{"formula": "La2ScInO6", "sg": "P21/c", "case": "at 600 K", "xc": "r²SCAN", "lattice thermal conductivity κ_L in the a direction [W m⁻¹ K⁻¹]": 2.3, "lattice contribution to the b-axis thermal conductivity [W m⁻¹ K⁻¹]": 2.1, "lattice part of the thermal conductivity along c [W m⁻¹ K⁻¹]": 2.2}
{"formula": "AgLa3GeTe7", "sg": "P6_3", "case": "temp. 300 K", "xc": "r2SCAN+rVV10", "lattice thermal conductivity κ_L in the a direction [W m⁻¹ K⁻¹]": 1.0, "lattice contribution to the b-axis thermal conductivity [W m⁻¹ K⁻¹]": 1.0, "lattice part of the thermal conductivity along c [W m⁻¹ K⁻¹]": 1.2}